[HSE06] 2% biaxially compressed free-standing ML 2H-MoS2 containing one C_S defect: equilibrium charge state at midgap = 0.00 e, most positive stable charge state = 0.00 e, stable charge state, min. = -1 e